compound & space group & functional & calculated band gap E$_{g}$ [eV] & measured \\
\hline
trigonal Zn$_{2}$SeTe & P3m1 & HSE06@PBE & 1.36 & ZnSe0.5Te0.5 (alloy, F-43m): band gap 2.12 eV \\